DFT results

Calculations on CaAuBi in P6₃mc with r2SCAN yield a net moment of 0.00 μB per atom.

With PBEsol, quasi-harmonic to first order, we obtain for HoPd₅Ge₃ in Amm2 a mean linear thermal expansion at 300 K by PBEsol of 14.1 10⁻⁶/K, a mean linear thermal expansion from 300 to 1000 K by PBEsol of 14.5 10⁻⁶/K, a mean Grüneisen parameter at 300 K by PBEsol of 2.52 and a thermal pressure coefficient at 300 K by PBEsol of 6.32 MPa/K.

With r2SCAN, we obtain for TlNp₂S₆ in Immm an energy of formation of -1.37 eV per atom.

Calculations on LiI₃ in P6̄2m (without spin polarization) with r2SCAN+D4 yield an energy of formation of -0.57 eV per atom.

With r2SCAN, we obtain for wollastonite-type calcium metagermanate (remark: or more) a hole mass in the heaviest direction of 50 mₑ.

With HSE06, we obtain for Pb₃Ti₃O₆(BO₃)₂ in P31m a calculated band gap of 3.77 eV.

With r2SCAN, we obtain for Na3Sn in Pm-3m a density of 2.72 g/cm³, a cohesive energy of 1.72 eV/atom and a states at Fermi level of 0.574 per eV per atom.

Calculations on Bi₂O₂(TeO₃) in Aem2 with r2SCAN yield an energy of formation of -1.27 eV per atom.

Calculations on Ca₂La₄Ge₂I₇ in C2/m with r2SCAN+rVV10 yield a volume of 37.7 Å³ per atom.

With r2SCAN+rVV10, we obtain for Cs₃BAs₂ in P2₁/c a volume of 40.1 Å³ per atom.

With r2SCAN+rVV10, we obtain for LiAgTe in Pnma an energy of formation of -0.60 eV per atom.

With r2SCAN, we obtain for ScTi₃Fe₈Si₄ in Pm3̄m (remark: the magnetic order is undecided) a net moment of 0.04 μB per atom.

With PBEsol, we obtain for CsRbCoH₅ in P2₁/m an energy of formation of -0.19 eV per atom.

Calculations on zinc squarate (ZnC₄O₄) in C2/m with G0W0 from r2SCAN, before the exciton yield a calculated band gap by G0W0, before the exciton of 3.73 eV.

With r2SCAN, we obtain for Ca₂PbMoO₆ in R3 an energy of formation of -2.48 eV per atom.

With r2SCAN, we obtain for barium thiocyanate (Ba(SCN)₂) in C2/c an electronic permittivity by r2SCAN of 3.14.

With HSE06, we obtain for ternary skutterudite Rh₂Ge₃S₃ in R3̄ a calculated least direct gap of 1.38 eV.

Calculations on half-Heusler MgPtSb in F4̄3m with r2SCAN yield a ratio of the second-greatest to the greatest of the three principal plasma energies of 1.

With r2SCAN, we obtain for RbGeBrCl₂ in Pna2₁ an electronic permittivity by r2SCAN of 3.14.

With r2SCAN, for one domain at 0 K, we obtain for NaDyTi₂O₆ in Pmn2₁ a size of the longitudinal piezoelectric coefficient d along c of 7.1 pC/N.

Calculations on Cs₂TlIrBr₆ in Fm3̄m with r2SCAN yield an energy of formation of -1.20 eV per atom.

Calculations on SrAu2Bi2 in P21/m with PBE yield a density of 10.35 g/cm³, an energy above competing phases of 11 meV/atom, a cohesive energy of 3.01 eV/atom and a states at Fermi level of 0.27 per eV per atom.

Calculations on Ga₂SiAs₂ in Imm2 (temperature: 300, grain: 50) with Boltzmann equation in r2SCAN yield a mean lattice thermal conductivity at 300 K by the Boltzmann equation in r2SCAN of 27.01 W/(m K), a lattice thermal conductivity in its worst direction at 300 K by the Boltzmann equation in r2SCAN of 22.86 W/(m K), a ratio of the best direction's lattice thermal conductivity to the worst's at 300 K by the Boltzmann equation in r2SCAN of 1.44, a mean width of the phonons, as a share of their frequency, at 300 K by the Boltzmann equation in r2SCAN of 0.4 %, a share of the lattice thermal conductivity that is tunnelling between modes at 300 K by the Boltzmann equation in r2SCAN of 1 % and a lattice thermal conductivity in r2SCAN at 300 K in grains of 50 nm of 7.1 W/(m K).

Calculations on rubidium auride (RbAu) in Fm3̄m with r2SCAN yield a density of 5.57 g/cm³ and a cohesive energy of 2.33 eV/atom. As measured, RbAu (CsCl type, Pm-3m) has a density of 6.78 g/cm³.

Calculations on Ti₂GeN₄ in Fd3̄m with r2SCAN yield a volume of 10.5 Å³ per atom.

Calculations on SrRuPdAs₂ in I4̄m2 with r2SCAN yield a volume of 20.3 Å³ per atom.

With r2SCAN+rVV10, we obtain for NaMnSb in P4/nmm a net moment of 0.00 μB per atom.

Calculations on GeSiS4 in I-4 with r2SCAN yield a density of 2.72 g/cm³, an energy above competing phases of 9 meV/atom and a cohesive energy of 3.97 eV/atom.

With r2SCAN, we obtain for Zr₃As₂S in R3̄m a volume of 19.6 Å³ per atom.

Calculations on Zr₂TcOs in Fm3̄m with r2SCAN yield a resistivity at 300 K of 4.9 μΩ cm.

With r2SCAN, we obtain for ZrTi₂S₆ in P3̄1m an electronic permittivity by r2SCAN of 11.27.

Calculations on ZrGeO4 in P2/c with r2SCAN yield a density of 6.08 g/cm³, an energy above competing phases of 61 meV/atom and a cohesive energy of 6.23 eV/atom.